Calculated properties

Sb4Se3S3, 2D sheet
functional: HSE06 hybrid DFT
remark: doubtful
electron affinity: 4.2 eV

Ga5Al3N3SbAs4 in P3m1
functional: SevenNet-0 (machine-learned potential)
bulk modulus: 65 GPa

Ga3P2As in Imm2, (010) surface, thickness t = 11.7 Å
functional: HSE06@PBE
ionization energy: 5.5 eV

SnGeBi4Te8 in C2/m, 2D sheet, thickness 1 layer
functional: vdW-DF-C09
remark: doubtful: it includes the strain energy of another functional's geometry
formation energy: -0.2 eV/atom